Computed values

Task: estimate the MS1 result for RbPt2S3 (R-3m).
Answer: calculated maximum gap around the Fermi energy 1.584 eV and calculated occupied-unoccupied gap 1.584 eV

Task: estimate the hybrid DFT (HSE06) result for a film, in (010) orientation, of Nb2C (t ≈ 8 Å, outermost Nb atoms replaced with V) (remark: doubtful).
Answer: WF 3.8 eV

Task: estimate the DFT (PBEsol) result for the (10-10) rhombohedral Mg4Pt2PdAu surface (R-3m, No. 166) (t_film = 5.2 Å).
Answer: WF 4.0 eV

Q: What does MS-B86bl give for hexagonal TiPdAl (P63/mmc, No. 194)?
A: The density of states within about 0.2 eV of the Fermi energy is 0.721 states/eV per atom.

Q: What does DFT (r2SCAN) give for a neutral Sn vacancy defect (next to 4 Sn) in tetragonal Sn3Ge7 (I-4m2, No. 119) (30-atom supercell)?
A: The density of states within about 0.4 eV of the Fermi energy is 0.117 states/eV per atom.

Task: estimate the DFT (r2SCAN) result for Pb substituting for Si in Mn5Si3-type Zr5Si3 (P63/mcm) (8.33% Pb).
Answer: density of states within about 0.4 eV of the Fermi energy 0.499 states/eV per atom

Q: What does WC give for the (0 1 0) monoclinic InAlPAs surface (Cm, No. 8) (t_film = 6.1 Å)?
A: The E_vac − E_VBM is 5.3 eV.

Task: estimate the vdW-DF-cx result for a neutral H interstitial defect in hexagonal CoPtNi6 (P-6m2, No. 187) (supercell size: 24 atoms, reference: pure elements) (remark: doubtful: it includes the strain energy of another functional's geometry).
Answer: defect formation enthalpy ΔH_f -0.1 eV

Q: What does hybrid DFT (HSE06) give for the (0 1 0) orthorhombic MnB4 surface (Pnnm, No. 58) (t_film = 10.7 Å) (remark: doubtful)?
A: The density of states within about 0.2 eV of the Fermi energy is 0.103 states/eV per atom and the degree of spin polarisation around E_F is -12.56 %.

Q: What does BEEF-vdW give for neutral antisite Ba on the Cu sublattice in rhombohedral Ba3Cu3Si2 (R-3m, No. 166) (supercell size: 32 atoms, reference: pure elements) (remark: doubtful: it includes the strain energy of another functional's geometry)?
A: The defect formation enthalpy ΔH_f is 2.6 eV.

Q: What does r²SCAN+D3(BJ) give for GdSI (Pmmn) (remark: doubtful)?
A: The CBM effective mass is 6.04 m₀.

Q: What does r²SCAN-L give for Al substituting for Sb in YGa2Sb (P4/mmm) (1 in 8)?
A: The density of states within about 0.4 eV of the Fermi energy is 0.396 states/eV per atom.

Task: estimate the hybrid DFT (HSE06) result for a neutral Xe interstitial in LiRuF6 (P312) (24-atom cell) (remark: doubtful).
Answer: calculated maximum gap around the Fermi energy 1.783 eV

Q: What does hybrid DFT (HSE06) give for a W substitutional on Cr in tetragonal BaCrO4 (I41/a, No. 88) (substitution level 1/10) (remark: doubtful: two programs disagree under PBEsol)?
A: The substitution energy is -2.6 eV.

Task: estimate the hybrid DFT (HSE06) result for an I substitutional on S in a sheet of InBiS (substitution level 1/12) (remark: doubtful: a missing or small moment may come from starting with too little spin, or none).
Answer: calculated maximum gap around the Fermi energy 1.479 eV and calculated occupied-unoccupied gap 0.000 eV

Q: What does DFT (PBEsol) give for a Sb substitutional on Ag in rhombohedral RhAgF6 (R-3, No. 148) (substitution level 1/4)?
A: The density of states within about 0.4 eV of the Fermi energy is 0.625 states/eV per atom, the degree of spin polarisation around E_F is -42.96 %, the M_tot per cell is 5.988 μ_B and the maximum local spin moment is 0.802 μ_B.